Computed values

compound	symmetry	functional	remark	formation energy [eV/atom]
SrCaS2	R-3m	SCAN+rVV10	-	-2.51
TiIr2Al	Fm-3m	r2SCAN	-	-1.01
InGa5P3Sb3	P3m1	PBEsol+D3(BJ)	doubtful: it includes the strain energy of another functional's geometry	-0.09
Cd2HgZnSe4	Pmm2	HSE06	-	-0.67